DFT results

| Compound | Method | Remark | Result | observed |
|---|---|---|---|---|
| AlB2-type ThNi2(10-10)/cubic SrTiO3(100) Schottky contact | r2SCAN+rVV10 with HSE06 band edges | this method failed a lab check: a barrier's change between two metals on one substrate | barrier height Φ_Bn 0.184 eV; barrier height Φ_Bp 3.15 eV | - |
| orthorhombic V2B3(010)/tetragonal Ba2HfS4(001) Schottky contact | r2SCAN+rVV10 with HSE06 band edges | this method failed a lab check: a barrier's change between two metals on one substrate | barrier height Φ_Bn -0.359 eV; barrier height Φ_Bp 1.98 eV | - |
| hexagonal SrPd5(10-10)/rhombohedral KNdS2(0001) Schottky contact, fit 3 | r2SCAN+rVV10 with HSE06 band edges | this method failed a lab check: a barrier's change between two metals on one substrate; 4f levels left out | barrier height Φ_Bn 2.77 eV; barrier height Φ_Bp 0.300 eV | - |
| Al(111) coating on MgAl2O4(001) | r2SCAN+rVV10 with HSE06 band edges | - | barrier height Φ_Bn 2.50 eV | - |
| I4/mmm Pt2Si(101) on P21/c La2Si2O7(001) | r2SCAN+rVV10 with HSE06 band edges | this method failed a lab check: a barrier's change between two metals on one substrate | barrier height Φ_Bn 3.37 eV; barrier height Φ_Bp 3.58 eV | - |
| CoSi2 on GaAs(001) | r2SCAN with HSE06 band edges | this method failed a lab check: a barrier's change between two contacts on one III–V crystal; this method failed a lab check: a barrier's change between two nitrides or other such compounds on Si or Ge | barrier height Φ_Bn 0.638 eV; barrier height Φ_Bp 0.587 eV | - |
| PtSi–Ge(110) interface | r2SCAN with HSE06 band edges | - | barrier height Φ_Bn 0.617 eV; barrier height Φ_Bp 0.0356 eV | - |
| tetragonal Ti5Si4(001)/tetragonal Ba2SnO4(001) Schottky contact | r2SCAN+rVV10 with HSE06 band edges | this method failed a lab check: a barrier's change between two metals on one substrate | barrier height Φ_Bn 0.822 eV; barrier height Φ_Bp 3.60 eV | - |
| fcc Al(111)/orthorhombic BeSiN2(010) Schottky contact | r2SCAN+rVV10 with HSE06 band edges | this method failed a lab check: a barrier's change between two metals on one substrate | barrier height Φ_Bn 2.78 eV; barrier height Φ_Bp 3.73 eV | - |
| bcc Na(110)/cubic BAs(110) Schottky contact | r2SCAN+rVV10 with HSE06 band edges | this method failed a lab check: a barrier's change between two metals on one substrate | barrier height Φ_Bn 1.09 eV; barrier height Φ_Bp 0.668 eV | - |
| TiN(001) coating on HfSiO4(100) | r2SCAN+rVV10 with HSE06 band edges | - | barrier height Φ_Bn 1.69 eV | - |
| cubic HfN(100)/β-Lu2Si2O7(010) Schottky contact | r2SCAN+rVV10 with HSE06 band edges | this method failed a lab check: a barrier's change between two metals on one substrate | barrier height Φ_Bn 1.20 eV; barrier height Φ_Bp 5.53 eV | - |
| fcc Pd(100)/rhombohedral LaCuO2(01-12) Schottky contact | r2SCAN+rVV10 with HSE06 band edges | this method failed a lab check: a barrier's change between two metals on one substrate | barrier height Φ_Bn 2.09 eV; barrier height Φ_Bp 1.73 eV | - |
| NbN–GaAs(110) interface | r2SCAN with HSE06 band edges | this method failed a lab check: a barrier's change between two contacts on one III–V crystal; this method failed a lab check: a barrier's change between two nitrides or other such compounds on Si or Ge | barrier height Φ_Bn 0.740 eV; barrier height Φ_Bp 0.486 eV | NbN on GaAs: Schottky barrier for electrons 0.73 eV (n-type, after 800 C 10 s anneal, I-V) |
| P6222 TaGe2(0001) on R-3 BaSnF6(11-20) | r2SCAN+rVV10 with HSE06 band edges | this method failed a lab check: a barrier's change between two metals on one substrate | barrier height Φ_Bn 1.69 eV; barrier height Φ_Bp 6.06 eV | - |
| Tm–AlGaSb2(110) interface | r2SCAN with HSE06 band edges | this method failed a lab check: a barrier's change between two contacts on one III–V crystal; this method failed a lab check: a barrier's change between two nitrides or other such compounds on Si or Ge; 4f levels left out | barrier height Φ_Bn 0.190 eV; barrier height Φ_Bp 0.657 eV | - |
| monolayer MoSi2N4 on Cu(111) | r2SCAN+rVV10 with HSE06 band edges | this method failed a lab check: a barrier's change between two contacts, against spectra | barrier height Φ_Bn 0.616 eV; barrier height Φ_Bp 1.76 eV | - |
| MoSe2 monolayer contacted by Pd(100) | r2SCAN+rVV10 with HSE06 band edges | this method failed a lab check: a barrier's change between two contacts, against spectra | barrier height Φ_Bn 1.00 eV; barrier height Φ_Bp 0.805 eV | - |
| Er3Si5–Ge(111) interface | r2SCAN with HSE06 band edges | 4f levels left out | barrier height Φ_Bn 0.247 eV; barrier height Φ_Bp 0.406 eV | - |
| C2/m NbSb2(20-1) on P-1 HfZrO4(001) [baddeleyite (001)] | r2SCAN+rVV10 with HSE06 band edges | this method failed a lab check: a barrier's change between two metals on one substrate | barrier height Φ_Bn 1.60 eV; barrier height Φ_Bp 3.77 eV | - |
| P63/mmc Re(0001) on Pm-3m SrZrO3(110) | r2SCAN+rVV10 with HSE06 band edges | this method failed a lab check: a barrier's change between two metals on one substrate | barrier height Φ_Bn 0.949 eV; barrier height Φ_Bp 3.90 eV | - |
| A15 Nb3Au(110)/mullite-type Bi2Al4O9(001) Schottky contact | r2SCAN+rVV10 with HSE06 band edges | this method failed a lab check: a barrier's change between two metals on one substrate | barrier height Φ_Bn 1.14 eV; barrier height Φ_Bp 2.72 eV | - |
| hexagonal Ta4AlC3(0001)/antifluorite Mg2Si(111) Schottky contact | r2SCAN+rVV10 with HSE06 band edges | this method failed a lab check: a barrier's change between two metals on one substrate | barrier height Φ_Bn 0.00996 eV; barrier height Φ_Bp 0.528 eV | - |
| hexagonal Mg(0001)/rhombohedral Sr3P2O8(0001) Schottky contact | r2SCAN+rVV10 with HSE06 band edges | this method failed a lab check: a barrier's change between two metals on one substrate | barrier height Φ_Bn 3.19 eV; barrier height Φ_Bp 4.35 eV | - |
| tetragonal TaO2(100)/orthorhombic BaZnOS(010) Schottky contact | r2SCAN+rVV10 with HSE06 band edges | this method failed a lab check: a barrier's change between two metals on one substrate | barrier height Φ_Bn 0.787 eV; barrier height Φ_Bp 2.59 eV | - |
| Mo(110) coating on Sr-terminated SrZrO3(101) | r2SCAN+rVV10 with HSE06 band edges | - | barrier height Φ_Bn 1.18 eV | - |
| cubic LaS(100)/orthorhombic Sb2S3(100) Schottky contact | r2SCAN+rVV10 with HSE06 band edges | this method failed a lab check: a barrier's change between two metals on one substrate | barrier height Φ_Bn 0.553 eV; barrier height Φ_Bp 1.23 eV | - |
| cubic BaMoO3(100)/tetragonal Cu2CdSiTe4(001) Schottky contact | r2SCAN+rVV10 with HSE06 band edges | this method failed a lab check: a barrier's change between two metals on one substrate | barrier height Φ_Bn 0.381 eV; barrier height Φ_Bp 0.758 eV | - |
| Zr–ZnSe(001) interface | r2SCAN with HSE06 band edges | this method failed a lab check: a barrier's change between two contacts on one III–V crystal; this method failed a lab check: a barrier's change between two nitrides or other such compounds on Si or Ge | barrier height Φ_Bn 1.22 eV; barrier height Φ_Bp 1.07 eV | - |
| Fm-3m Ag(111) on P-3m1 PtS2(0001) | r2SCAN+rVV10 with HSE06 band edges | this method failed a lab check: a barrier's change between two metals on one substrate | barrier height Φ_Bn 0.434 eV; barrier height Φ_Bp 0.766 eV | - |
| bcc Na(100)/PbFCl-type NdOCl(001) Schottky contact | r2SCAN+rVV10 with HSE06 band edges | this method failed a lab check: a barrier's change between two metals on one substrate; 4f levels left out | barrier height Φ_Bn 0.620 eV; barrier height Φ_Bp 5.32 eV | - |
| cubic MgAu(111)/monoclinic LaNbO4(22-1) Schottky contact | r2SCAN+rVV10 with HSE06 band edges | this method failed a lab check: a barrier's change between two metals on one substrate | barrier height Φ_Bn 0.552 eV; barrier height Φ_Bp 4.71 eV | - |